Simulation summary

With r²SCAN, we obtain for MgZn3STe3 [#38] (ε_[100] = +2%, uniaxial) a calculated band gap of 0.95 eV.

With RS-DDH+SOC, we obtain for C34H24O2 [#15] a calculated band gap of 2.22 eV.